First-principles data

When a (110)-oriented Mn₂As₂O₇ surface (No. 12) (film 10.4 angstroms in thickness) is calculated with r²SCAN (remark: not the ground state; doubtful: the result may have an error that comes from the set-up or the analysis), the maximum local spin moment is 4.419 μB. We ran r²SCAN on V₂SrO₅ (No. 59) and found that its maximum local spin moment is 0.766 μB. We ran HSE06 on TlGdSe₂ (No. 166) and found that its maximum local spin moment is 6.872 μB. We ran r²SCAN on TiTlCs₂Cl₆ (No. 148) and found that its maximum local spin moment is 0.875 μB. We ran HISS on TiTa₂O₆ (No. 12) and found that its maximum local spin moment is 0.898 μB. We ran r²SCAN+rVV10 on MnNaCs₂H₆ (No. 164) and found that its maximum local spin moment is 1.723 μB. We ran HSE06+D3(BJ) on a two-dimensional crystal of V₂ZrHfS₈ (No. 12) (2L) and found that its maximum local spin moment is 1.095 μB. When NiKCsCl₅ (No. 44) is calculated with HSE06, the maximum local spin moment is 0.968 μB. When TlFeF6 (R-3) is calculated with LDA, the maximum local spin moment is 4.062 μB. When a Pt dopant on a Fe site (next to 3 Fe and 5 Si) in Fe₁₁Si₅ (No. 221) (site fraction 1/22) is calculated with HSE06, the maximum local spin moment is 3.127 μB. When Pt₂V₂SSe₇ (No. 6) is calculated with HSE12, the maximum local spin moment is 1.351 μB. We ran HSE06 on a (111)-oriented Fe surface (No. 225) (film 9.8 angstroms in thickness) (remark: doubtful) and found that its maximum local spin moment is 3.040 μB. We ran r²SCAN+rVV10 on Bi₂RuLiO₆ (No. 14) (remark: not the ground state) and found that its maximum local spin moment is 1.668 μB. When a Ta dopant on a Cr site in CrLiKO₄ (No. 82) (site fraction 1/4) is calculated with r²SCAN (remark: doubtful: the cell's symmetry or starting geometry may have kept it from a lower structure), the maximum local spin moment is 0.235 μB. We ran PBEsol on β-CrAsO₄ and found that its maximum local spin moment is 2.462 μB. When PtPd2Ni5 (Pmm2) is calculated with r²SCAN, the maximum local spin moment is 0.931 μB. We ran r²SCAN+D3(BJ) on a sheet of MgVI4 and found that its maximum local spin moment is 2.803 μB. We ran HSE06 on a (100)-oriented IrCs₂FCl₅ surface (No. 107) (film 7.1 angstroms in thickness) and found that its maximum local spin moment is 0.587 μB. We ran r²SCAN on a neutral vacancy on the Sc sublattice in VZnScO₄ (No. 74) (28-atom simulation cell) (remark: doubtful: differences from other cells or methods may come from unequal k-meshes, smearings or other settings) and found that its maximum local spin moment is 1.025 μB. When Fe₂YO₆ (No. 162) is calculated with r²SCAN-L, the maximum local spin moment is 1.880 μB. We ran r²SCAN on CoRb₅TeO₂ (No. 123) and found that its maximum local spin moment is 1.765 μB. We ran v2-sregTM on CaCuPtO4 (Imma) and found that its maximum local spin moment is 0.602 μB. When S substituting for N in Ba3NiN2O (P4/mmm) (1 in 8) is calculated with HSE06 (remark: doubtful), the maximum local spin moment is 1.197 μB. We ran SOGGA on VTiO₄ (No. 26) and found that its maximum local spin moment is 0.967 μB.